Computed values

LaF3(0001), reaction La* + 3 F* + SiI4(g) → La vacancy + LaF2I(g) + SiFI3(g) at a top La atom (originally bonded to 9 F), 1.33 nm² cell by ωB97M-V//r2SCAN+rVV10 (remark: r2SCAN+rVV10 missed its lab check on which materials etch) => overall reaction energy per removed atom 5.89 eV
crystalline HfF₄ [C2/c], etch reaction HfF4(s) + 2 CF3COOH(g) → HfF2(CF3COO)2(g) + 2 HF(g) by rev-vdW-DF2//r2SCAN+rVV10 (remark: only r2SCAN+rVV10 has a lab check's verdict) => overall reaction energy per removed atom 2.48 eV
Cl-covered monoclinic HfO₂(1̄11), 9.2 Cl atoms/nm², reaction Hf* + 4 Cl* + HCOOH(g) → Hf vacancy + HfCl3(HCOO)(g) + HCl(g) at a top Hf atom (originally bonded to 4 O and 3 Cl), 1.31 nm² cell by ωB97M-V//r2SCAN+rVV10 (remark: r2SCAN+rVV10 missed its lab check on which materials etch; includes the strain of a crowded layer; may include a rearrangement of the surface) => overall reaction energy per removed atom 1.84 eV
β-phase ZrF₄(100), reaction Zr* + 4 F* + 4 HCOOH(g) → Zr vacancy + Zr(HCOO)4(g) + 4 HF(g) at a top Zr atom (originally bonded to 6 F), 1.54 nm² cell by r2SCAN+rVV10 (remark: this method missed its lab check on which materials etch) => overall reaction energy per removed atom 4.18 eV
α-AlF3(01-12) with one added AlF3 unit, reaction Al* + 3 F* + 2 CH3SH(g) → AlF(SCH3)2(g) + 2 HF(g) at the added Al atom (originally bonded to 5 F), 1.92 nm² cell by rev-vdW-DF2//r2SCAN+rVV10 (remark: r2SCAN+rVV10 missed its lab check on which materials etch) => overall reaction energy per removed atom 4.31 eV
surface-fluorinated β-Ga₂O₃(010), 11.6 F nm⁻², reaction Ga* + 3 F* + Si(CH3)3(OCH3)(g) → Ga vacancy + GaF2(OCH3)(g) + SiF(CH3)3(g) at a top Ga atom (originally bonded to 3 F and 2 O), 1.37 nm² cell by rev-vdW-DF2//r2SCAN+rVV10 (remark: r2SCAN+rVV10 missed its lab check on which materials etch; the surface is metastable, as it has a lower form) => overall reaction energy per removed atom 3.65 eV
(001) SnF₄, reaction Sn* + 4 F* + pyridine(g) → Sn vacancy + SnF4(py)(g) (py = pyridine) at a top Sn atom (originally bonded to 6 F), 1.65 nm² cell by r2SCAN+rVV10 (remark: not checked against measurements) => overall reaction energy per removed atom 3.11 eV
amorphous Al₂O₃ with 7.2×10¹⁴ F atoms/cm², reaction Al* + 3 F* + Si(CH3)3(OCH3)(g) → Al vacancy + AlF2(OCH3)(g) + SiF(CH3)3(g) at a top Al atom (originally bonded to 2 O and 2 F), 1.11 nm² cell by HSE06-D3(BJ)//r2SCAN+rVV10 (remark: r2SCAN+rVV10 missed its lab check on which materials etch; one patch of a glass that a learned potential made; the surface is metastable, as it has a lower form) => overall reaction energy per removed atom 3.16 eV